Calculated properties

formula & case & functional & ∫(ρ↑ − ρ↓) dV over the atom's Voronoi cell [electrons] \\
\hline
4H-silicon carbide & substitutional vanadium on the Si site, 4H polytype, charge 0, spin 1/2, on the quasi-cubic site of Si, about Cs symmetry, nucleus: Si with 4 C at 1.87 to 1.90 Å, 3.13 Å from the atom with the most spin, mean of 4 alike & r2SCAN on HSE06 geometries & 0.009 \\
baddeleyite-type hafnium oxide & Br_{O}, charge 0, spin 1/2, on the O site with 3 Hf at a mean 2.08 Å, about C1 symmetry, nucleus: Hf with 7 O at 2.05 to 2.24 Å, 3.47 Å from the atom with the most spin & r2SCAN on HSE06 geometries & 0.013 \\